Calculated properties

ScSnY (space group P4/nmm) was studied in HSEsol (remark: without LO-TO splitting), where its highest zone-center phonon equals 250 cm-1.

Within HSE06, AgBaCaIrN (space group Imma) (remark: without LO-TO splitting) is found to have a highest zone-center phonon of 828 cm-1.

Al4AsBi2Sb (space group P2/m) was studied in PET-MAD-S 1.6 (machine-learned potential) (remark: without LO-TO splitting), where its highest zone-center phonon equals 264 cm-1.

Within PBEsol, Y4VP2Se (space group P2/m) (remark: without LO-TO splitting) is found to have a highest zone-center phonon of 315 cm-1.